Crystal & Case & Theory & Remark & Result \\
\hline
amorphous Ta3N5 & reaction Ta-N + H2S → Ta-SH + H-N of one molecule with one Ta-N bond, at one 2.09 Å bond picked as typical, with the attacked Ta bonded to 5 N, and the leaving N to 4 Ta at angles of 97°, 99° and 148° to the bond & rev-vdW-DF2 on r2SCAN+rVV10 geometries & barely checked against measurements; a learned potential made the glass; other bonds change too; probably about 0.2 eV too low, to judge by coupled cluster on molecules; the search is unsure in glasses with a metal; the attacked bond doesn't fully break & energy of the activated complex relative to the free gas and the bare glass 1.78 eV; E$_{act}$ with respect to the molecule's most favorable state next to the bond 0.35 eV \\
β-Si3N4(0001) with 6.0 OH and 6.0 NH per nm² & reaction O-H* + WF6 → O-WF5* + HF (first ligand exchange), 1.50 nm² cell & HSE06-D3(BJ)//r2SCAN+rVV10 & r2SCAN+rVV10 missed its lab check on barriers; a lower path may exist & ΔE$_{TS}$ (vs. separated reactants) 0.60 eV; reverse activation energy relative to the adsorbed products 0.94 eV \\
amorphous SiO2 with 4.1 F per nm² & etch step (*O)SiF3 + HF(g) + NH3(g) → *OH + NH3(g) + SiF4(g) (HF breaking the last Si-O back bond, with NH3 as the proton's relay; once the site has reacted with 2 HF), at the Si that starts bonded to F at 1.56, F at 1.57, F at 1.57 and O at 1.60 Å, whose 1.60 Å bond breaks, 1.45 nm² cell & RPBE//r2SCAN+rVV10 & r2SCAN+rVV10 missed its lab check on barriers; a barrierless path may exist; a higher saddle may lie on the way; one patch of a glass that a learned potential made; one site of one small amorphous model; the saddle covers only a later part of the step; the surface is metastable, as it has a lower form & ΔE$_{TS}$ vs. isolated reactants 0.31 eV \\
amorphous SnO2 & reaction Sn-O + NH3 → Sn-NH2 + H-O of one molecule with one Sn-O bond, at one 2.01 Å bond picked for a low transition state, with the attacked Sn bonded to 6 O, and the leaving O to 3 Sn at angles of 132° and 138° to the bond & r2SCAN on r2SCAN+rVV10 geometries & barely checked against measurements; a learned potential made the glass; other bonds change too; probably about 0.2 eV too low, to judge by coupled cluster on molecules; the search is unsure in glasses with a metal; the attacked bond doesn't fully break & energy of the activated complex relative to the free gas and the bare glass 0.34 eV \\
a-SiOₓ (x = 1.75, Si$_{40}$O$_{70}$ model) & reaction Si-Si + HCl → Si-Cl + H-Si of one molecule with one Si-Si bond, one 2.35 Å bond screened for low saddle-point energy, nearest neighbours 3 O plus 1 Si for the attacked Si and 3 O plus 1 Si for the leaving Si, whose remaining bonds lie 105°, 112° and 116° from this one & rev-vdW-DF2 on r2SCAN+rVV10 geometries & barely checked against measurements; the glass is a bond-switching model; other bonds change too; probably about 0.2 eV too low, to judge by coupled cluster on molecules & energy of the activated complex relative to the free gas and the bare glass 1.07 eV; E$_{act}$ with respect to the molecule's most favorable state next to the bond 1.50 eV \\
non-crystalline La$_2$Si$_2$O$_7$ & reaction La-O + H2S → La-SH + H-O of one molecule with one La-O bond, for a single typical 2.43 Å bond, target La 6-fold coordinated by O, leaving O attached to 1 Si and 2 La at 116° and 136° to the bond & r2SCAN on r2SCAN+rVV10 geometries & barely checked against measurements; a learned potential made the glass; other bonds change too; probably about 0.2 eV too low, to judge by coupled cluster on molecules; the search is unsure in glasses with a metal; the attacked bond doesn't fully break; a higher saddle may lie on the way & energy of the activated complex relative to the free gas and the bare glass 1.84 eV; E$_{act}$ with respect to the molecule's most favorable state next to the bond 0.66 eV \\
borosilicate glass with an atomic ratio B:Si = 4:15 (modeled as Si$_{30}$B$_8$O$_{72}$) & reaction Si-O + H2 → Si-H + H-O of one molecule with one Si-O bond, min. found across such bonds & PBE0-D3(BJ) on r2SCAN+rVV10 geometries & barely checked against measurements; the glass is a bond-switching model; probably about 0.2 eV too low, to judge by coupled cluster on molecules & energy of the activated complex relative to the free gas and the bare glass 2.08 eV \\
non-crystalline LaAlO$_3$ & reaction Al-O + CH3OH → Al-OCH3 + H-O of one molecule with one Al-O bond, attack on Al with 4 O ligands, at one bond of length 1.72 Å selected for a low TS, leaving O attached to 1 Al and 2 La at 103° and 143° relative to the bond & rev-vdW-DF2 on r2SCAN+rVV10 geometries & barely checked against measurements; a learned potential made the glass; other bonds change too; probably about 0.2 eV too low, to judge by coupled cluster on molecules; the search is unsure in glasses with a metal; the attacked bond doesn't fully break; a higher saddle may lie on the way & energy of the activated complex relative to the free gas and the bare glass 0.86 eV \\
adsorbate-free amorphous Al$_2$O$_3$ & ligand transfer O* + NbCl5 → O-NbCl4* + Cl*, which hands Cl to a top Al atom (originally bonded to 3 O), surface unit cell of 1.11 nm² & r2SCAN+rVV10 & not checked against measurements; a higher saddle may lie on the way; one patch of a glass that a learned potential made & ΔE$_{TS}$ (relative to the separated reactants) -1.97 eV; reverse activation energy 0.34 eV \\
non-crystalline GeSe & reaction Ge-Ge + H2S → Ge-SH + H-Ge of one molecule with one Ge-Ge bond, at one 2.5 Å bond picked for a low product and as typical, with the attacked Ge bonded to 3 Se and 1 Ge, and the leaving Ge to 4 Ge at angles of 82°, 107° and 112° to the bond & r2SCAN on r2SCAN+rVV10 geometries & barely checked against measurements; a learned potential made the glass; probably about 0.2 eV too low, to judge by coupled cluster on molecules & energy of the activated complex relative to the free gas and the bare glass 2.07 eV; E$_{act}$ with respect to the molecule's most favorable state next to the bond 0.77 eV \\
amorphous ZrO2 & reaction Zr-O + H2S → Zr-SH + H-O of one molecule with one Zr-O bond, at one 1.96 Å bond picked for a low product, with the attacked Zr bonded to 6 O, and the leaving O to 2 Zr at an angle of 146° to the bond & r2SCAN+rVV10 & barely checked against measurements; a learned potential made the glass; other bonds change too; probably about 0.2 eV too low, to judge by coupled cluster on molecules; the search is unsure in glasses with a metal & energy of the activated complex relative to the free gas and the bare glass 1.36 eV; E$_{act}$ with respect to the molecule's most favorable state next to the bond 0.56 eV \\
non-crystalline InGaZnO$_4$ & reaction In-O + H2S → In-SH + H-O of one molecule with one In-O bond, at one representative 2.12 Å In–O bond, attacked In coordinated by 5 O, leaving O by 4 In at 90°, 99° and 117° to that bond & rev-vdW-DF2 on r2SCAN+rVV10 geometries & barely checked against measurements; a learned potential made the glass; other bonds change too; probably about 0.2 eV too low, to judge by coupled cluster on molecules; the search is unsure in glasses with a metal; the attacked bond doesn't fully break & energy of the activated complex relative to the free gas and the bare glass 3.97 eV \\
amorphous La2O3 & reaction La-O + H2 → La-H + H-O of one molecule with one La-O bond, at one 2.41 Å bond picked as typical, with the attacked La bonded to 7 O, and the leaving O to 3 La at angles of 104° and 122° to the bond & PBE0-D3(BJ) on r2SCAN+rVV10 geometries & barely checked against measurements; a learned potential made the glass; other bonds change too; probably about 0.2 eV too low, to judge by coupled cluster on molecules; the search is unsure in glasses with a metal; the attacked bond doesn't fully break; includes a lasting rearrangement of the glass; the product is barely a minimum & energy of the activated complex relative to the free gas and the bare glass 0.84 eV \\
non-crystalline SrTiO$_3$ & reaction Sr-O + H2 → Sr-H + H-O of one molecule with one Sr-O bond, at one 2.55 Å bond chosen for a low-lying TS, where the attacked Sr has 8 O neighbors and the leaving O has 2 Ti and 2 Sr, at 99°, 118° and 155° to the bond & rev-vdW-DF2 on r2SCAN+rVV10 geometries & barely checked against measurements; a learned potential made the glass; other bonds change too; probably about 0.2 eV too low, to judge by coupled cluster on molecules; the search is unsure in glasses with a metal; reducing the cations instead may be far more favourable; the attacked bond doesn't fully break & energy of the activated complex relative to the free gas and the bare glass 0.54 eV; E$_{act}$ with respect to the molecule's most favorable state next to the bond 0.16 eV \\
non-crystalline HfSiO$_4$ & reaction Si-O + CH3OH → Si-OCH3 + H-O of one molecule with one Si-O bond, attack on Si with 4 O ligands, at one bond of length 1.62 Å selected for a low TS, leaving O attached to 1 Si and 2 Hf at 93° and 171° relative to the bond & PBE0-D3(BJ) on r2SCAN+rVV10 geometries & barely checked against measurements; a learned potential made the glass; other bonds change too; probably about 0.2 eV too low, to judge by coupled cluster on molecules; the search is unsure in glasses with a metal; the highest of 2 saddles; the attacked bond doesn't fully break; a higher saddle may lie on the way & energy of the activated complex relative to the free gas and the bare glass 0.64 eV \\
fluorinated In$_2$O$_3$(111) surface of the bixbyite phase at a F coverage of 3.4 nm⁻² & ligand transfer F* + SnCl4 → Cl* + SnFCl3, which hands Cl to a top In atom (originally bonded to 3 O and 3 F), surface unit cell of 1.78 nm² & r2SCAN+rVV10 & this method missed its lab check on barriers; a higher saddle may lie on the way; the barrier may be largely the molecule's release from another site & ΔE$_{TS}$ (relative to the separated reactants) -0.71 eV; reverse activation energy from the adsorbed products 0.77 eV \\
amorphous GeSe2 & reaction Se-Se + H2S → Se-SH + H-Se of one molecule with one Se-Se bond, lowest found in a search over such bonds & PBE0-D3(BJ) on r2SCAN+rVV10 geometries & barely checked against measurements; a learned potential made the glass; probably about 0.2 eV too low, to judge by coupled cluster on molecules; a higher saddle may lie on the way & energy of the activated complex relative to the free gas and the bare glass 0.73 eV \\
fluorinated silicate glass (SiOF) containing 7 at.% F (Si$_{36}$F$_8$O$_{68}$ cell) & reaction Si-O + H2S → Si-SH + H-O of one molecule with one Si-O bond, site selected as typical, Si–O distance 1.61 Å, first shell of 4 O for the attacked Si and 2 Si for the leaving O, Si–O–Si = 168° & r2SCAN on r2SCAN+rVV10 geometries & barely checked against measurements; the glass is a bond-switching model; probably about 0.2 eV too low, to judge by coupled cluster on molecules & energy of the activated complex relative to the free gas and the bare glass 2.45 eV; E$_{act}$ with respect to the molecule's most favorable state next to the bond 1.99 eV \\
Si(100)-(2×1), with one Cl on each dimer atom & etch step (*O)2(*SiCl)SiCl + Cl(g) → (*O)2SiCl2 + *SiCl• (Cl• breaking the Si-Si dimer bond; O inserted in two of its back bonds), 1.18 nm² cell & HSE06-D3(BJ)//r2SCAN+rVV10 with a ωB97M-V cluster correction & r2SCAN+rVV10 missed its lab check on barriers; a lower path may exist; its electronic state is in doubt; semilocal DFT tends to lower or remove radicals' barriers; without the halogen atom's spin-orbit coupling & ΔE$_{TS}$ (relative to the separated reactants) 0.43 eV \\
Si$_{52}$N$_{56}$H$_{16}$ supercell representing Si-rich amorphous SiN:H with 13 at% H & reaction Si-H + HCl → Si-Cl + H2 of one molecule with one Si-H bond, min. found across such bonds & r2SCAN on r2SCAN+rVV10 geometries & barely checked against measurements; the glass is a bond-switching model; probably about 0.2 eV too low, to judge by coupled cluster on molecules; the molecule may have easier ways to react & energy of the activated complex relative to the free gas and the bare glass 0.49 eV \\
a-SiOₓ (x = 1.5, Si$_{44}$O$_{66}$ model) & reaction Si-Si + H2 → Si-H + H-Si of one molecule with one Si-Si bond, representative 2.34 Å Si–Si bond, attacked Si with 2 O + 2 Si neighbours, leaving Si with 4 Si at 96°, 97°, 104° to the bond & rev-vdW-DF2 on r2SCAN+rVV10 geometries & barely checked against measurements; the glass is a bond-switching model; other bonds change too; probably about 0.2 eV too low, to judge by coupled cluster on molecules & energy of the activated complex relative to the free gas and the bare glass 2.28 eV; E$_{act}$ with respect to the molecule's most favorable state next to the bond 1.88 eV \\
SiOCN glass (H atomic fraction 11%, model stoichiometry Si$_{40}$O$_{40}$N$_{18}$C$_{10}$H$_{14}$) & reaction Si-C + CH3OH → Si-OCH3 + H-C of one molecule with one Si-C bond, one representative site, d(Si–C) = 1.84 Å, attacked Si bound to 1 O + 3 C, leaving C to 2 H + 2 Si, ∠Si–C–X = 105°, 109°, 114° & r2SCAN+rVV10 & barely checked against measurements; the glass is a bond-switching model; probably about 0.2 eV too low, to judge by coupled cluster on molecules & energy of the activated complex relative to the free gas and the bare glass 2.64 eV; E$_{act}$ with respect to the molecule's most favorable state next to the bond 3.45 eV \\
trigonally bonded (sp²) a-BN & reaction B-N + H2 → B-H + H-N of one molecule with one B-N bond, one site selected for a low-lying transition state and product, d(B–N) = 1.51 Å, ∠B–N–B = 105° and 135° involving this bond, attacked B with 3 N neighbors, leaving N with 3 B & PBE0-D3(BJ) on r2SCAN+rVV10 geometries & barely checked against measurements; the glass is a bond-switching model; probably about 0.2 eV too low, to judge by coupled cluster on molecules & energy of the activated complex relative to the free gas and the bare glass 0.97 eV; E$_{act}$ with respect to the molecule's most favorable state next to the bond 0.91 eV \\
non-crystalline Nb$_2$O$_5$ & reaction Nb-O + H2S → Nb-SH + H-O of one molecule with one Nb-O bond, min. found across such bonds & r2SCAN+rVV10 & barely checked against measurements; a learned potential made the glass; probably about 0.2 eV too low, to judge by coupled cluster on molecules; the search is unsure in glasses with a metal; the molecule may have easier ways to react; the attacked bond doesn't fully break; a higher saddle may lie on the way & energy of the activated complex relative to the free gas and the bare glass -0.08 eV \\
Ge(110) surface with each topmost Ge atom bonded to one H atom & etch step (*Ge)(*GeH)2Ge• + PF5(g) → (*Ge)(*GeH)2GeF + PF4(g) (the dangling bond taking F from PF5), 1.36 nm² supercell & rev-vdW-DF2//r2SCAN+rVV10 & r2SCAN+rVV10 missed its lab check on barriers; semilocal DFT tends to lower or remove radicals' barriers & ΔE$_{TS}$ vs. isolated reactants 0.37 eV; reverse activation energy relative to the adsorbed products 0.17 eV \\
non-crystalline Si$_2$N$_2$O & reaction Si-N + CH3OH → Si-OCH3 + H-N of one molecule with one Si-N bond, one representative 1.69 Å bond, attacked Si coordinated by 1 O and 3 N, leaving N by 3 Si at 90° and 156° to that bond & r2SCAN+rVV10 & barely checked against measurements; a learned potential made the glass; probably about 0.2 eV too low, to judge by coupled cluster on molecules; the attacked bond doesn't fully break & energy of the activated complex relative to the free gas and the bare glass 3.19 eV \\
non-crystalline ZrSiO$_4$ & reaction Si-O + H2 → Si-H + H-O of one molecule with one Si-O bond, typical-bond average, N = 3 & r2SCAN+rVV10 & barely checked against measurements; a learned potential made the glass; probably about 0.2 eV too low, to judge by coupled cluster on molecules; the search is unsure in glasses with a metal; at some sites the attacked bond doesn't fully break & energy of the activated complex relative to the free gas and the bare glass 2.45 eV \\
amorphous As2Se3 & reaction Se-Se + H2 → Se-H + H-Se of one molecule with one Se-Se bond, lowest found in a search over such bonds & r2SCAN+rVV10 & barely checked against measurements; a learned potential made the glass; probably about 0.2 eV too low, to judge by coupled cluster on molecules & energy of the activated complex relative to the free gas and the bare glass 1.32 eV \\
non-crystalline Hf$_2$Si$_2$O$_5$N$_2$ & reaction Hf-O + H2 → Hf-H + H-O of one molecule with one Hf-O bond, typical-bond average, N = 3 & r2SCAN on r2SCAN+rVV10 geometries & barely checked against measurements; a learned potential made the glass; probably about 0.2 eV too low, to judge by coupled cluster on molecules; the search is unsure in glasses with a metal; at some sites the attacked bond doesn't fully break & energy of the activated complex relative to the free gas and the bare glass 2.16 eV \\
amorphous CaMgSi2O6 & reaction Ca-O + H2 → Ca-H + H-O of one molecule with one Ca-O bond, at one 2.24 Å bond picked for a low transition state, with the attacked Ca bonded to 5 O, and the leaving O to 1 Si, 1 Mg and 1 Ca at angles of 99° and 107° to the bond & PBE0-D3(BJ) on r2SCAN+rVV10 geometries & barely checked against measurements; a learned potential made the glass; other bonds change too; probably about 0.2 eV too low, to judge by coupled cluster on molecules; the search is unsure in glasses with a metal; the attacked bond doesn't fully break & energy of the activated complex relative to the free gas and the bare glass 1.06 eV; E$_{act}$ with respect to the molecule's most favorable state next to the bond 1.04 eV \\
amorphous carbon-doped silicon oxide (SiCOH) with a methyl/Si molar ratio of unity (represented by Si$_{22}$C$_{22}$O$_{33}$H$_{66}$) & reaction Si-CH3 + HBr → Si-Br + CH4 of one molecule with one Si-CH3 bond, typical-bond average, N = 3 & PBE0-D3(BJ) on r2SCAN+rVV10 geometries & barely checked against measurements; the glass is a bond-switching model; probably about 0.2 eV too low, to judge by coupled cluster on molecules & energy of the activated complex relative to the free gas and the bare glass 1.58 eV; E$_{act}$ with respect to the molecule's most favorable state next to the bond 1.83 eV \\
amorphous Al2SiO5 & reaction Al-O + H2 → Al-H + H-O of one molecule with one Al-O bond, at one 1.87 Å bond picked as typical, with the attacked Al bonded to 5 O, and the leaving O to 4 Al at angles of 84°, 123° and 138° to the bond & PBE0-D3(BJ) on r2SCAN+rVV10 geometries & barely checked against measurements; a learned potential made the glass; probably about 0.2 eV too low, to judge by coupled cluster on molecules; the search is unsure in glasses with a metal & energy of the activated complex relative to the free gas and the bare glass 2.66 eV; E$_{act}$ with respect to the molecule's most favorable state next to the bond 2.46 eV \\